DFT results

At the r2SCAN+rVV10 with HSE06 band edges level, CdF₂ (111) contacted by Mo (111) (remark: this method failed a lab check: a barrier's change between two metals on one substrate) shows a φ_Bn of 0.936 eV and a φ_Bp of 4.29 eV. According to r2SCAN+rVV10, ThSe (100) grown on cubic C (111) has a shortest distance across the interface of 2.35 angstrom.